Computed values

r²SCAN+SOC run on TaW [Fd-3m], (110) surface, 9.1 Å film finished: electronic density of states near the Fermi level (within about 0.2 eV) = 0.807 states/eV per atom
DFT (PBEsol) run on monoclinic Nb2Te3 [C2/m, No. 12], (100) slab, film thickness 6.2 Å finished: electronic density of states near the Fermi level (within about 0.2 eV) = 0.547 states/eV per atom